DFT results

polar o-phase (Pca21) HfO₂ (101) film with 8 layers of metal ions and vacuum on both sides, polar axis [001], adsorbed species: NH₂⁻ (positive face) and H⁺ (negative face), 1 each per 36 Å² by HSE06 on r2SCAN+rVV10 geometries (remark: not checked against measurements; sensitive to the arrangement of H; the k-mesh can miss a band edge) => ionisation energy (polarization's positive face) 6.90 eV, ionisation energy (polarization's negative face) 6.46 eV, electron affinity (polarization's positive face) 1.87 eV, electron affinity (polarization's negative face) 1.44 eV, calculated band gap (counting any surface states) 5.03 eV
free-standing (010) slab of monoclinic (P21/c) Hf₀.₅Zr₀.₅O₂ with 6 cation layers, alternating Hf and Zr planes, bare surfaces by one-shot HSE06 on r2SCAN+rVV10 orbitals and geometries (remark: not checked against measurements; the k-mesh can miss a band edge) => ionisation energy (mean of both faces) 9.00 eV, electron affinity (mean of both faces) 3.67 eV, calculated band gap (counting any surface states) 5.33 eV
antipolar o-ZrO₂ (010) film (Pbca, freestanding, 6 cation layers thick), indexing cell: 10.1 × 5.3 × 5.1 Å, adsorbates: none by r2SCAN+rVV10 (remark: not checked against measurements; the k-mesh can miss a band edge) => ionisation energy (mean of both faces) 8.16 eV, electron affinity (mean of both faces) 4.54 eV, calculated band gap (counting any surface states) 3.62 eV